First-principles data

Calculations on L10 PtMn with PBE yield a (ρλ)_avg over directions of 11.74 10⁻¹⁶ Ω m², a basal-plane ρλ of 17.46 10⁻¹⁶ Ω m² and a ρλ figure of merit for c-axis transport of 7.089 10⁻¹⁶ Ω m².
Calculations on Co3AlFe2 (P-3m1) with PBE yield a (ρλ)_avg over directions of 13.15 10⁻¹⁶ Ω m², a basal-plane ρλ of 12.09 10⁻¹⁶ Ω m², a ρλ figure of merit for c-axis transport of 15.99 10⁻¹⁶ Ω m² and a ΔE_mix vs. Pm-3m CoAl and Pm-3m CoFe of -13.22 meV/atom.